DFT (r2SCAN) run on CaLa3S4 [Cmmm] finished: Drude plasma frequency = 3.96 eV, v_F,rms = 5.85 ×10⁵ m/s, electrical resistivity times electron MFP = 19.2 ×10⁻¹⁶ Ω m², plasma frequency along the direction where it is lowest = 3.76 eV, maximum Drude plasma frequency = 4.28 eV, ρλ along the most favorable axis = 17.3 ×10⁻¹⁶ Ω m²
DFT (r2SCAN) run on Ti6TaIr5 [Immm] finished: density of states at the Fermi energy = 0.45 per eV per atom
DFT (r2SCAN) run on BaIrIn [P21/c] finished: interband ε_2 at 0.5 eV = 55, interband ε_2 at 0.75 eV = 33, interband ε_2 at 1 eV = 22, interband ε_2 at 1.25 eV = 17, interband ε_2 at 1.5 eV = 12, interband ε_2 at 2 eV = 11
r2SCAN+U+rVV10 run on NaScCrCl6 [C2/c] finished: magnetic moment on the chromium atom = 3.46 μB
r2SCAN+rVV10 run on BiBr2F [Immm] finished: closest Bi–F contact distance = 2.25 Å, closest Bi–Br contact distance = 2.88 Å
DFT (r2SCAN) run on WIrB4 [P-6m2] finished: volume = 9.4 Å^3/atom
r2SCAN+rVV10 run on Cs2LiP [Cmcm] finished: electric field gradient V_zz at Cs = -8.04 ×10²¹ V/m², η of the EFG at Cs = 0.42, Cs quadrupolar coupling magnitude = 0.667 MHz, highest-frequency Cs NQR line = 0.140 MHz, electric field gradient V_zz at Li = -0.50 ×10²¹ V/m², η of the EFG at Li = 0.08
DFT (r2SCAN) run on TiCoGa2 [Cmcm] finished: density of states at the Fermi energy = 0.48 per eV per atom
r2SCAN + SOC run on BaCu2Sb2Se6 [P-1] finished: r2SCAN gap with SOC = 0.47 eV
DFT (r2SCAN) run on Ba4Au3 [R-3m] finished: interband ε_2 at 3 eV = 2.4, interband ε_2 at 5 eV = 5.8
DFT (r2SCAN) run on Au4ZnAl2 [Pbam] finished: volume-normalised absorption cross-section of a small spherical particle in water over 400–700 nm = 15 μm²/μm³, volume-normalised absorption cross-section of a small spherical particle in water over 700–1350 nm = 4.4 μm²/μm³
DFT (r2SCAN) run on SrWON2 [P1] finished: B_0 = 151 GPa
DFT (r2SCAN) run on Ce3AuS6 [Cmc21] finished: electron band mass = 28.00 mₑ
DFT (r2SCAN) run on Zr4IrC2 [Cmcm] finished: B_0 = 183 GPa
DFT (r2SCAN) run on Ti4VMn5 [P4/mmm] finished: E_f = -0.15 eV per atom
DFT (r2SCAN) run on Ca4La2As3O2 [I4/mmm] finished: R at λ = 450 nm = 31 %, R at λ = 550 nm = 28 %, R at λ = 633 nm = 24 %, R at λ = 650 nm = 24 %